Simulation summary

When Mg3Cs4Cl2F8 [Cmce, #64] is calculated with r2SCAN, the B0 is 24 GPa.